Computed values

amorphous In-Ga-Zn oxide (In:Ga:Zn = 1:2:1), H atom (neighbours In at 1.81 Å (which has 4 O); nearest O at 2.55 and 2.66 Å) at an O vacancy holding one H (charge +1; as H on metal; the missing O was bonded to 3 In and 1 Ga; nearest metals In at 1.9 Å, In at 2.5 Å, In at 2.6 Å, Ga at 2.7 Å and Zn at 3.0 Å) by HSE06 on r2SCAN geometries (remark: such values missed their lab check, which had only other elements; a learned potential made the glass; includes a lasting rearrangement of the glass) => ²H C_Q 0.055 MHz, EFG tensor asymmetry 0.12
H-terminated InN(0001), reaction GaCH3(g) + H* → GaH(CH3)* (insertion in a surface bond) at a surface In atom, θ(H) = 3/4, in-plane cell area 1.30 nm² by r2SCAN+rVV10 => R(Ga-In) in the transition-state geometry, new bond 2.89 Å, R(Ga-H) in the transition-state geometry, new bond 1.57 Å, TS bond length of the In–H bond that is cleaved 3.08 Å, lower bound on the imaginary frequency of the transition state 131 1/cm
m-hafnia, complex formed by a substitutional S impurity at the O site and a H interstitial defect (S_{O}–H_{i}), charge -1, at a 3-fold site of O, C1 symmetry, local vibrational mode: the highest of 3 by RPBE at r2SCAN's lattice => harmonic wavenumber ν̃ 1628 1/cm
P42/nmc-phase Hf0.25Zr0.75O2 with 1.56% O-site vacancies left uncompensated, relaxed lattice parameters and positions (zero stress), one Zr24Hf8O63 SQS, no configurational averaging by HSE06 (remark: not checked against measurements) => theoretical band gap E_g (counting any defect levels) 2.29 eV
amorphous Ga-Zn-O with Ga:Zn = 1:5, O atom (bonded to 1 Ga and 2 Zn; 3.91 Å from the defect) at an O vacancy (charge 0; the missing O was bonded to 1 Ga and 2 Zn; nearest metals Ga at 1.6 Å, Zn at 1.6 Å, Zn at 1.7 Å, Zn at 3.2 Å and Ga at 3.3 Å) by HSE06 on r2SCAN geometries (remark: such values missed their lab check; a learned potential made the glass) => C_Q(¹⁷O) 4.08 MHz
amorphous Ga2O3, Ga atom (neighbours O at 1.86, 1.87, 1.95 and 2.17 Å; H at 1.57 Å; nearest metal Ga at 2.85 Å; 1.58 Å from the defect) at interstitial H (charge -1; as H on metal; nearest metals Ga at 1.6 Å, Ga at 2.8 Å, Ga at 2.9 Å, Ga at 3.0 Å and Ga at 3.2 Å) by LAK ΔSCF on r2SCAN geometries (remark: not checked against measurements; a learned potential made the glass; usually not the lowest form at this charge; without the cell's charged background, about 0.2 eV higher per unit of positive charge) => Ga 2p binding energy relative to the average for gallium in the defect-free film -0.61 eV
Cl-covered Si(100)-p(2×1) with all dimers doubly occupied (one Cl per dimer Si), C atom (in C8H24N4Zr; bonded to 3 H and N; one of 8 alike) of reacted Zr(NMe2)4 (split into C6H18ClN3Zr (with Cl from the slab, with no bond to the surface) and C2H6N (on Si)), surface concentration Γ = 0.85 nm⁻² by HSE06 ΔSCF on r2SCAN+rVV10 geometries (remark: not checked against measurements; other products may be lower) => core-level shift (CLS) of C 1s relative to C with 3 H and one N as bonded neighbours in the isolated Zr(NMe2)4 molecule 0.17 eV
H2O2-mediated cleavage of the Sn–N bond in aqueous solution (O–O bond preserved, oxidised tin nitride surface modelled as a Sn(OH)3-NHSn(OH)3 cluster), 3 additional explicit H₂O, etchant at 1 mol L⁻¹, path starting with binding of the new group at the metal center by LC-ωPBE-D3(BJ)/SMD//B3LYP-D4 (remark: this method missed its lab check; the change with temperature is unreliable; a lower path may exist; the metal has fewer neighbors than in many solids, so may react far more easily than its film; the metal may hold too few waters; ωB97M-V's barriers on metals are below measured ones; forms with a further bridge, which can be much lower, were left out) => lg(k/s⁻¹) per bond from Eyring theory at 80 °C and c(etchant) = 1 mol/L -3.2
gaseous 1,3-C4F6⁺, doublet, cation of: hexafluoro-1,3-butadiene by ωB97X-D3(BJ) => ZPE 1.108 eV
isolated Cu adatom on a pseudomorphic Mo monolayer on Ru(0001) by r2SCAN+rVV10 (remark: not checked against measurements; the added element's arrangement is assumed) => E_d (hopping, easiest direction) 0.078 eV
the Σ55 (9-52)[11-2] symmetric tilt grain boundary in fcc Cu by r²SCAN (remark: may depend on the cell's size) => radius of the largest interstitial hole, to the nearest nucleus 1.95 Å
AlN, layered hexagonal, buckling suppressed by constraint, cation-site dopants Mg (16.7%) and Ta (8.33%), epitaxially strained to the (0001) plane of the wurtzite phase at 0% biaxial strain, single Al36Mg8Ta4N48 SQS by HSE06 on r2SCAN+rVV10 geometries (remark: this method missed its lab check) => theoretical band gap E_g (counting any defect levels) 1.48 eV
bare Pt(111), C atom (in C5H5Ru; bonded to H, 2 C and Ru; one of 5 alike) of the adsorbed product of the step RuCp2 → Ru(C5H5)* + C5H5*, coverage 0.94 per nm² by r2SCAN+rVV10 (remark: the program warned about the relaxation's electronic state; the product may have lower forms) => length of the C–H bond 1.08 Å, shortest C–C bond 1.43 Å, maximum bond distance r_max(C–C) 1.44 Å, length of the C–Ru bond 2.17 Å, vertical distance above the highest heavy atom of the adsorbate-free surface 3.8 Å
gaseous As(CF3)3, name: tris(trifluoromethyl)arsine by ωB97M-V//ωB97X-D3(BJ) => excess-electron orbital RMS radius (optimised anion) 1.9 Å
standard-density a-SiO2 network prepared by the bond-switch technique, one He atom, saddle point at a single cell's diffusion bottleneck, in an Si9O9 ring, centered 2.1 Å from the closest atom of the guest-free glass, closest contact d(He–O) = 2.32 Å by r2SCAN+rVV10 (remark: the glass is a bond-switching model) => Bader effective charge of helium -0.02 e, maximum atomic displacement of the glass 0.22 Å, ΔE_strain of the amorphous host 0.07 eV
the gas-phase abstraction AlCl3 + SiCl3 → AlCl2 + SiCl4 by r2SCAN-D4//ωB97X-D3(BJ) => heat of reaction ΔH at 298 K 30.8 kJ mol⁻¹